| formula | case | method | remark | effective correlation energy U (charge +1) [eV] | effective correlation energy U (charge 0) [eV] | effective correlation energy U (charge -1) [eV] |
|---|---|---|---|---|---|---|
| interstitial C near the interface of SiO2 on 4H-SiC(1-100) | 0.9 Å into the 4H-SiC from interface 1, bonded to 3 C at charge +2, bonded to 3 C + 1 Si at charge -2 | r²SCAN | one site in one model; includes a wider rearrangement of the stack; the defect moves or rebonds away from this site; the same calculation in HSE06 missed its lab check | 1.19 | 1.27 | 0.53 |